DFT results

crystal  system  theory  remark  mean absolute nuclear quadrupole coupling constant C_Q of oxygen-17 across 32 sites [MHz]  ¹⁷O NMR quadrupolar coupling magnitude abs(C_Q), lowest of 32 sites [MHz]  highest absolute value of C_Q(¹⁷O) across 32 sites [MHz]  spread (1 s.d.) in the absolute value of the nuclear quadrupole coupling constant C_Q of ¹⁷O among 32 sites [MHz]  mean abs(C_Q) of ¹⁷O bonded to 1 Ga and 1 Zn (3 sites) [MHz]  mean abs(C_Q) of ¹⁷O bonded to 2 In and 1 Zn (6 sites) [MHz]
amorphous InGaZnO4 of low density (5.24 g/cm³)  hydroxyl's O at interstitial H (charge -1; with two electrons trapped on metals)  LAK on r2SCAN geometries  such values missed their lab check; a learned potential made the glass; some sites may ionize in a larger cell; some sites aren't minima in HSE06; most sites include a lasting rearrangement of the glass; most sites are probably less stable than at charge +1  6.26  4.29  7.51  0.91  6.82  6.61